Calculated properties

| Crystal | Case | Method | Remark | Result |
|---|---|---|---|---|
| baddeleyite-type hafnium oxide | Li interstitial defect (Li_i), defect charge +1, conc. 1E20 cm-3, w/o free-carrier scattering, directional avg. | PBEsol (partly with r2SCAN force constants) + T-matrix and Boltzmann transport | the same calculation in r2SCAN missed its lab check on dopants that give free carriers; the defect's scattering is probably a little low; the host's anharmonic force constants fit less well than usual | LTC at 300 K with the defect modelled as massless and altering only the interatomic force constants 12.2 W/m-K |
| low-cristobalite SiO2(101) with 4.9 single silanol groups per square nanometre | reaction O-AlMe(OiPr)* + H → O-Al(OiPr)(CH2)* + H2 (hydrogen abstraction by a radical; following O-H* + AlMe2(OiPr) → O-AlMe(OiPr)* + CH4; the grafted Al is bonded to one O and one OH of the surface), lateral cell area of 1.63 nm² | HSE06-D3(BJ)//r2SCAN+rVV10 | not checked against measurements | ΔE‡ (from the adsorbed state) 0.27 eV; TS energy vs. separated reactants 0.24 eV; E_b,rev referenced to the adsorbed products 0.36 eV; effective energy barrier including the desorption step (largest climb from any state to any later state) 0.27 eV |
| reaction Hf(N(CH3)2)2(NH2)* + H* → Hf(N(CH3)2)(NH2)* + HN(CH3)2* on Hf/N-terminated HfN(100) | - | RPBE//rev-vdW-DF2 | the program warned about an electronic state; a lower minimum lies just before the saddle; only an estimate, as no saddle converged | reaction barrier referenced to the separately adsorbed reactants 1.04 eV |
| am-Ga2O3 | O atom (bonded to 3 Ga; 2.59 Å from the defect) at an O vacancy holding two H (charge 0; as two H on metals; the missing O was bonded to 3 Ga; nearest metals Ga at 1.6 Å, Ga at 1.8 Å, Ga at 2.7 Å, Ga at 2.8 Å and Ga at 3.4 Å) | r²SCAN | such values missed their lab check; a learned potential made the glass | ¹⁷O quadrupolar coupling constant C_Q 6.61 MHz; quadrupole asymmetry parameter η 0.42 |
| gaseous NbMe | name: methylniobium | binary-encounter-Bethe (BEB) theory on Hartree-Fock orbitals with an ωB97M-V threshold | not checked against measurements; Hartree-Fock's electronic state may differ from DFT's | total electron ionization cross section at 50 eV 9.68 Å²; total electron ionization cross section at 70 eV 9.69 Å²; total electron ionization cross section at 100 eV 9.08 Å²; total electron ionization cross section at 200 eV 6.91 Å²; total electron ionization cross section at 500 eV 3.95 Å²; total electron ionization cross section at 1000 eV 2.37 Å² |
| α-gallium nitride | vacancy–B defect pair (VGa–BGa), charge 0, spin 3/2, about C1 symmetry, nucleus: Ga with 4 N at 1.92 to 1.99 Å, 3.62 Å from the atom with the most spin | HSE06 | the isotropic part lacks core polarization | gallium-69 contact hyperfine constant -34.8 MHz; ⁶⁹Ga anisotropic hyperfine parameter b (A∥ = a + 2b) 0.28 MHz |
| clean (100) surface of TiN | reaction [C4H9O3P]H* + Hf(NMe2)4 → [C4H9O3P]Hf(NMe2)3* + HNMe2 (Hf(NMe2)4 = tetrakis(dimethylamido)hafnium) at a full inhibitor layer of butylphosphonic acid (bound by BuPO3H2 → PC4H10O3* + ½ H2; 5.6 per nm²), slab cell with a surface area of 1.78 nm² | optB88-vdW//r2SCAN+rVV10 | not checked against measurements; from a constrained structure, not a true saddle | apparent activation energy relative to the separated reactants 6.21 eV |
| regular Ga-O bond near the interface of amorphous SiO2 on β-Ga2O3(-201) | 0.0 Å into the β-Ga2O3 from interface 1, total charge 0, reaction: Ga-O + H2 → Ga-H + H-O | HISS + transition-state theory with a kT/h prefactor | one path at one site in one model; the bonds that change differ from those named; not checked against measurements | log10 of the reverse-reaction rate per second with zero-point vibrational energy correction, 125 °C -0.5; log10 of the reverse-reaction rate per second with zero-point vibrational energy correction, 400 °C 5.2 |
| vapor-phase elimination of atomic H from OCH3 to give HCHO | parent molecule: methoxy radical | PBE0-D3(BJ)//ωB97X-D3(BJ) | not checked against measurements | BDE at 0 K 1.06 eV |
| the reaction MoO2(acac)2* → MoO2(acac)* + acac* on Mo(321) | acac: acetylacetonate | rev-vdW-DF2 | the barrier may be far too high, as the path may not begin at the reactant's lowest pose; the saddle is mainly another motion than the bond's breaking | breaking Mo-O bond distance at the TS 2.11 Å; imaginary frequency of the transition state (magnitude, rigid slab) 67 cm-1; net Bader charge on the adsorbate in the activated complex -2.29 e; ZPE correction to the forward barrier 0.06 eV |
| clean Si(001)-(2×1) with one subsurface P atom just below the reaction site | reaction PH3(g) → PH2* + H* (dissociative adsorption) at the two atoms of one dimer (bare Si and bare Si), lateral cell area of 2.36 nm² | r2SCAN+rVV10 | - | ZPE correction to the apparent activation barrier, measured from the separated reactants 0.01 eV; zero-point vibrational energy (ZPVE) correction to the reaction energy of the product relative to the separated reactants 0.06 eV |
| In-Ga-Zn oxide (amorphous, 3:1:1 metal atomic ratio) | O atom (bonded to 3 In; to 4 In without the defect; 2.72 Å from the defect) at interstitial H (charge +1; as a hydroxyl; nearest metals Zn at 2.5 Å, In at 2.7 Å, Zn at 2.7 Å, In at 2.8 Å and Zn at 2.8 Å) | r²SCAN | not checked against measurements; a learned potential made the glass; without the cell's charged background, about 0.2 eV higher per unit of positive charge; with the core hole its sign may differ | initial-state contribution to the O 1s binding energy shift from the average over O atoms in the defect-free film -0.12 eV; O 1s binding energy shift in the initial-state approximation, relative to the same atom without the defect -0.10 eV |
| polar orthorhombic (Pca21) Hf0.5Zr0.5O2 with Si on 6.25% of the cation sites | (001) film at -2% biaxial strain, one quasi-random Hf15Zr15Si2O64 cell, single domain, axis 1 the long one and 3 along the polarization as counted from fluorite | r²SCAN | not checked against measurements | C11 353 GPa; C22 395 GPa; C33 415 GPa; C23 142 GPa; C13 109 GPa; C12 154 GPa |
| the gas-phase ion-pair formation e⁻ + GaH3(C2H4) → GaH2(C2H4)⁺ + H⁻ + e⁻ | - | r2SCAN-D4//ωB97X-D3(BJ) | not checked against measurements | thermochemical threshold at 0 K 8.87 eV |
| gaseous TiCl3(NH3) | name: amminetrichlorotitanium | ωB97M-V//ωB97X-D3(BJ) | not checked against measurements | vertical electron affinity 0.92 eV; adiabatic electron affinity (EA_a) 1.56 eV; vertical detachment energy of the anion 2.07 eV |
| surface-bound CO on silicon-terminated tetragonal WSi2(112) | - | optB88-vdW//rev-vdW-DF2 | the same calculation in rev-vdW-DF2 missed its lab check | E_ads (negative if bound) -0.82 eV; formation energy referenced to gas-phase CH4, H2O and H2 1.81 eV |
| HfO2/SiO2 on Si(001) (model 2) | Si atom (bonded to 1 O at 1.72 Å and 2 Si at 2.40 Å; 0.0 Å from the defect's centre; 0.2 Å into the Si from the Si/SiO2 interface at the channel's upper face) at a Si dangling bond (backed by two Si and one O) (charge -1; 0.2 Å into the Si from the Si/SiO2 interface at the channel's upper face) in a stack | HSE06 ΔSCF | atoms' shifts narrowly missed their lab check; one small model of the interface; the frozen core made Si's shifts 12% too large in test molecules | Si 2p chemical shift relative to the same atom in the absence of the defect -1.68 eV |
| fragmentation of an isolated TeO2(OH) molecule into TeO2⁻ and OH upon electron attachment | - | PBE0-D3(BJ)//ωB97X-D3(BJ) | not checked against measurements | thermochemical threshold at 0 K -0.65 eV |
| B–O bond scission by H3PO4(aq) in the BF2-OSi(OH)3 cluster model of borosilicate glass | associative pathway, 3 additional explicit waters, etchant concentration 1 mol/L | ωB97M-V/C-PCM//B3LYP-D4 | this method missed its lab check; the change with temperature is unreliable; rough, as its top isn't a saddle | log10(k_Eyring/s⁻¹) per bond at 80 °C with 1 mol/L etchant 1.5; log10(k_Eyring/s⁻¹) per bond at 160 °C with 1 mol/L etchant 3.4 |
| B–Cl bond cleavage in adsorbed BCl on Ir(111), leaving B* and Cl* | - | rev-vdW-DF2 | this method missed its lab check | E_a from the adsorbed reactant 1.27 eV |
| (110) face of silicon capped with hydrogen atoms | reaction SiH4(g) + H* → SiH3* + H2(g) (exchange with a surface group; the molecule's Si atom gives one of its own H atoms to the leaving group, and takes the surface's) at a surface Si atom, lateral cell area of 1.25 nm² | r2SCAN+rVV10 | - | interatomic distance of the newly created Si-Si bond in the reaction product 2.35 Å; r(Si-H), bond formed, in the product geometry 1.48 Å |
| low-density amorphous InGaZnO4 (5.24 g/cm³) | Zn atom (bonded to 4 O; 3.72 Å from the defect) at interstitial H (charge -1; as a hydroxyl; nearest metals Zn at 2.4 Å, Ga at 2.6 Å, In at 2.6 Å, In at 2.7 Å and Ga at 2.9 Å) | LAK on r2SCAN geometries | such values missed their lab check; a learned potential made the glass; metals trap two of the electrons, and in HSE06 such forms are almost never as stable as charge +1 | ⁶⁷Zn quadrupolar coupling constant C_Q 25.9 MHz |
| Mg-substituted Pbca Hf0.5Zr0.5O2 (antipolar orthorhombic), Mg/(all cations) = 3.12%, compensating O vacancy site fraction = 1.56% | lattice-matched to the polar phase's (001) plane under +2% biaxial strain, own minimum-energy orientation, cation disorder from a single Zr16Hf15MgO63 SQS | r2SCAN+rVV10 | - | effective coordination number of magnesium 5.8; mean bond length around Mg 2.151 Å; effective coordination number of hafnium 6.7; mean bond length around Hf 2.139 Å; effective coordination number of zirconium 6.7; mean bond length around Zr 2.160 Å |
| Si-N bond scission by aqueous HF in Si(NH2)2(OH)-NHSiH3 (a model cluster for Si3N4) | associative pathway, 3 additional explicit waters, etchant concentration 1 mol/L | LC-ωPBE-D3(BJ)/SMD//B3LYP-D4 | this method missed its lab check; probably overstates the barrier, as another protonated group would leave first; ωB97M-V's Si-N barriers are far below those from measured etch rates | activation free energy at 25 °C (largest rise from the reactants or any earlier minimum) 52.9 kJ/mol; log10(k_Eyring/s⁻¹) per bond at 25 °C with 1 mol/L etchant 3.5 |